First-principles data

NiCrSbO6 [P42nm] by r²SCAN+U → Ni-site Vzz -2.65 ×10²¹ V/m², EFG asymmetry parameter η at the Ni site 0.10, absolute value of the nuclear quadrupole coupling constant of nickel 10.4 MHz, highest ν_NQR(Ni) 5.20 MHz, Cr-site Vzz 5.97 ×10²¹ V/m², EFG asymmetry parameter η at the Cr site 0.73
RaSeF [C2/m] by r²SCAN+rVV10 → Ra-site Vzz 15.6 ×10²¹ V/m², EFG asymmetry parameter η at the Ra site 0.58, Se-site Vzz 61.4 ×10²¹ V/m², EFG asymmetry parameter η at the Se site 0.09, F-site Vzz -0.53 ×10²¹ V/m², EFG asymmetry parameter η at the F site 0.27
K3LiMn2Cl9 [P-3m1] by r²SCAN+U → Li-site Vzz -0.01 ×10²¹ V/m², Mn-site Vzz 0.48 ×10²¹ V/m², EFG asymmetry parameter η at the Mn site 0.00, absolute value of the nuclear quadrupole coupling constant of manganese 3.82 MHz, highest ν_NQR(Mn) 1.15 MHz
DyMn6Sn6 [P6/mmm] by r²SCAN → Mn-site Vzz -3.81 ×10²¹ V/m², EFG asymmetry parameter η at the Mn site 0.54, absolute value of the nuclear quadrupole coupling constant of manganese 30.4 MHz, highest ν_NQR(Mn) 8.68 MHz
bismuth magnesium titanate (Bi2MgTiO6) [R3] by r²SCAN → Mg-site Vzz 0.74 ×10²¹ V/m², EFG asymmetry parameter η at the Mg site 0.00, absolute value of the nuclear quadrupole coupling constant of magnesium 3.58 MHz, highest ν_NQR(Mg) 1.08 MHz, Ti-site Vzz 2.61 ×10²¹ V/m², EFG asymmetry parameter η at the Ti site 0.00
GaY4CSb [Cmcm] by r²SCAN → Ga-site Vzz -3.21 ×10²¹ V/m², EFG asymmetry parameter η at the Ga site 0.02, absolute value of the nuclear quadrupole coupling constant of gallium 13.3 MHz, highest ν_NQR(Ga) 6.63 MHz, C-site Vzz 1.12 ×10²¹ V/m², EFG asymmetry parameter η at the C site 0.13
TlNdMo2O8 [P4/nnc] by r²SCAN → O-site Vzz -2.43 ×10²¹ V/m², EFG asymmetry parameter η at the O site 0.94, absolute value of the nuclear quadrupole coupling constant of oxygen 1.51 MHz, highest ν_NQR(O) 0.402 MHz
PdNi3La4 [Pmm2] by r²SCAN → Pd-site Vzz 7.48 ×10²¹ V/m², EFG asymmetry parameter η at the Pd site 0.18, absolute value of the nuclear quadrupole coupling constant of palladium 119 MHz, highest ν_NQR(Pd) 35.6 MHz
GaTlK2O4 [I-4] by r²SCAN → Tl-site Vzz 17.9 ×10²¹ V/m², EFG asymmetry parameter η at the Tl site 0.00, Ga-site Vzz 4.76 ×10²¹ V/m², EFG asymmetry parameter η at the Ga site 0.00, absolute value of the nuclear quadrupole coupling constant of gallium 19.7 MHz, highest ν_NQR(Ga) 9.83 MHz
CaSrSbF2 [I4mm] by r²SCAN → F-site Vzz -1.60 ×10²¹ V/m², EFG asymmetry parameter η at the F site 0.47
AgAl4Se7 [Pmn21] by r²SCAN+rVV10 → Ag-site Vzz 13.6 ×10²¹ V/m², EFG asymmetry parameter η at the Ag site 0.34
Ni4YGe2 [P4_2/mnm] by r²SCAN → Ge-site Vzz -2.17 ×10²¹ V/m², EFG asymmetry parameter η at the Ge site 0.12, absolute value of the nuclear quadrupole coupling constant of germanium 10.3 MHz, highest ν_NQR(Ge) 1.72 MHz
Ti5TaZn4 [P4/mmm] by r²SCAN → Ta-site Vzz 16.4 ×10²¹ V/m², EFG asymmetry parameter η at the Ta site 0.00, absolute value of the nuclear quadrupole coupling constant of tantalum 1259 MHz, highest ν_NQR(Ta) 270 MHz
InHfF5 [P21/c] by r²SCAN → In-site Vzz -1.94 ×10²¹ V/m², EFG asymmetry parameter η at the In site 0.51, absolute value of the nuclear quadrupole coupling constant of indium 36.2 MHz, highest ν_NQR(In) 5.90 MHz, Hf-site Vzz -15.3 ×10²¹ V/m², EFG asymmetry parameter η at the Hf site 0.33
GaPO2S2 [C2] by r²SCAN → Ga-site Vzz -5.61 ×10²¹ V/m², EFG asymmetry parameter η at the Ga site 0.93, absolute value of the nuclear quadrupole coupling constant of gallium 23.2 MHz, highest ν_NQR(Ga) 13.2 MHz, P-site Vzz 1.18 ×10²¹ V/m², EFG asymmetry parameter η at the P site 0.17
VRbI3 [P6_3cm] by r²SCAN+U+rVV10 → Rb-site Vzz 1.49 ×10²¹ V/m², EFG asymmetry parameter η at the Rb site 0.37, absolute value of the nuclear quadrupole coupling constant of rubidium 4.82 MHz, highest ν_NQR(Rb) 2.46 MHz